formula; space group; system; functional; remark; result; experiment
monoclinic YScIn4N6; C2/m; -; LDA; -; hole mass (harmonic mean over directions) 0.444 m_e; -
ZrPd2Si2; I4/mmm; As substituting for Si, 1 in 10; r²SCAN; -; "lattice constant a 3.942 Å; lattice constant c 10.26 Å; mean distance from the doped site to its 5 nearest neighbours 2.499 Å; change in volume per atom 0.887 %"; -
shcherbinaite (V2O5); -; P at the O position (P_O) (1-fold site), 1-in-20 replacement; r²SCAN; doubtful; largest spin moment on one atom 1.245 μB; -
Ge2ZnO2Cl2; P-1; -; r²SCAN+rVV10; -; hole mass (harmonic mean over directions) 1.614 m_e; -
CrFe4Al6; Immm; -; mBEEF; -; "density of states within about 0.4 eV of the Fermi level 0.499 states/eV per atom; spin polarisation near the Fermi level -26.86 %; largest spin moment on one atom 3.243 μB"; -
monoclinic MgHg3O2S2; C2; -; PBEsol; -; "shear modulus (Hill average) 12.36 GPa; Young's modulus (Hill average) 35.09 GPa; highest zone-centre vibration of the computed cell 539.9 cm⁻¹; energy of mixing from Hg2OS and Mg2OS in the I-42d structure -5.603 meV/atom; Poisson's ratio (Hill average) 0.419; longitudinal speed of sound in a polycrystal 3.434 km/s"; -
cubic Ta3Sn; Pm-3n; Zn at the Ta position (Zn_Ta), 1-in-24 replacement; MACE-MPA-0 (machine-learned potential); -; substitution energy 0.69 eV; -
Pd5PtAl2; I4/mmm; -; r²SCAN; doubtful: the cell and its end members may not have kept one structure; energy of mixing from Pt3Al and Pd3Al in the Pm-3m structure -4.376 meV/atom; -
orthorhombic La3Pt4Cd4; Immm; -; r²SCAN; -; "density 10.72 g/cm³; mean distance to the nearest neighbour 2.846 Å; lattice constant a 4.123 Å; lattice constant b 8.118 Å; lattice constant c 15.24 Å; mean distance from Cd to its 10 nearest neighbours 3.102 Å"; -
monoclinic LaZn5Ga7; C2; neutral Zn vacancy (V_Zn) (next to 7 Ga and 3 Zn), supercell size: 26 atoms; r²SCAN+SOC; -; density of states within about 0.4 eV of the Fermi level 0.326 states/eV per atom; -
cubic TaO; Pm-3m; Mo at the Ta position (Mo_Ta), 1-in-12 replacement; HISS; -; "density of states within about 0.4 eV of the Fermi level 0.144 states/eV per atom; spin polarisation near the Fermi level -2.12 %; net spin moment of the cell 0.943 μB; largest spin moment on one atom 0.835 μB"; -
alpha-AgGaO2; R-3m; Cr at the Ga position (Cr_Ga), 25% Cr-doped; HLE16; -; "net spin moment of the cell 3 μB; largest spin moment on one atom 3.280 μB"; -
orthorhombic NbW2Mo4(110); Fmmm; film thickness 6.4 Å; HSE06; -; work function 4.08 eV; -
rhombohedral Hf2Ti5N7; R-3m; P at the N position (P_N) (site 4 of 4), 14.3% P-doped; r²SCAN+rVV10; -; density of states within about 0.4 eV of the Fermi level 0.418 states/eV per atom; -
orthorhombic SiSe2; Ibam; Bi at the Si position (Bi_Si), 1-in-16 replacement; vdW-DF-C09; -; "calculated widest gap near the Fermi level 1.851 eV; calculated gap between filled and empty levels 0.000 eV"; undoped SiSe2 (phase not stated): band gap = 2.4 eV
tetragonal TaAg3; P4/mmm; -; MN12-L; -; "reflectance at 589 nm 58.62 %; refractive index at 589 nm 2.833; extinction coefficient at 589 nm 3.563; refractive index at 193 nm 1.187; extinction coefficient at 193 nm 1.798"; -
triclinic Hf2ZrTiAsS7; P1; middle pair; TM; doubtful: it includes the strain energy of another functional's geometry; interaction energy of the pair (negative for attraction) -0.144 eV; -
monoclinic Zr2TiS6; C2/m; -; r²SCAN+D3(BJ); -; formation energy -1.77 eV per atom; -
tetragonal Sr5CaZn4(110); P4/mmm; film thickness 5.4 Å; r²SCAN; -; work function 2.64 eV; -
Sr2ZrAlO6; Fm-3m; Sn substituting for Zr, 1 in 4; HSE12s; -; density of states within about 0.4 eV of the Fermi level 0.389 states/eV per atom; -
monoclinic RuNi2Cu; Cm; Ag at the Cu position (Ag_Cu), 1-in-9 replacement; r²SCAN; -; "density of states within about 0.4 eV of the Fermi level 1.107 states/eV per atom; spin polarisation near the Fermi level -29.77 %; largest spin moment on one atom 0.798 μB"; -
orthorhombic CdSeO4(100); Pmn21; film thickness 13.1 Å; r²SCAN; -; "mean distance to the nearest neighbour 1.751 Å; distance between the film's outermost nuclei 12.51 Å; shortest distance between two atoms 1.641 Å"; -
TiPd2Au4; C2/m; Mo substituting for Ti, 1 in 4; r²SCAN; -; substitution energy 2.49 eV; -
AuAl; Cmcm; Ga substituting for Al, 1 in 12; r²SCAN; -; "lattice constant a 3.207 Å; lattice constant b 10.36 Å; lattice constant c 4.078 Å; mean distance from the doped site to its 13 nearest neighbours 2.999 Å; change in volume per atom 0.377 %"; -
YTi2Al4; I4/mmm; (100) surface, 3.4 Å film; HISS; doubtful: it includes the strain energy of another functional's geometry; surface energy 1.95 J/m²; -
InAl3P2As2; Pm; neutral P interstitial, 32-atom cell; B3PW91; doubtful: a missing or small moment may come from starting with too little spin, or none; "calculated widest gap near the Fermi level 0.730 eV; calculated gap between filled and empty levels 0.000 eV; net spin moment of the cell 0.000 μB; largest spin moment on one atom 0.000 μB"; -
BaBi4O6Cl2; I4/mmm; I substituting for Cl, 1 in 4; r²SCAN+D3(BJ); -; substitution energy 0.85 eV; -
orthorhombic CsPbI3; Cmcm; neutral I-on-Pb antisite (I_Pb), 30-atom supercell, referenced to the pure elements; LDA; doubtful: it includes the strain energy of another functional's geometry; formation energy 1.94 eV; -
tetragonal ScRhPt2; P4/mmm; -; r²SCAN; -; "lattice constant a 3.925 Å; lattice constant c 3.995 Å"; -
tetragonal MoPt9Cu2; P4/mmm; neutral Pt-on-Cu antisite (Pt_Cu), supercell size: 48 atoms; r²SCAN+D3(BJ)-ATM; -; density of states within about 0.4 eV of the Fermi level 0.945 states/eV per atom; -
Ca3PdCu; P21/m; (010) surface, 8.3 Å film; r²SCAN+SOC; -; calculated band gap 0.00 eV; -
hexagonal Mg3Pd(11-20); P63/mmc; film thickness 6.9 Å; HSE06; -; density of states within about 0.2 eV of the Fermi level 0.393 states/eV per atom; -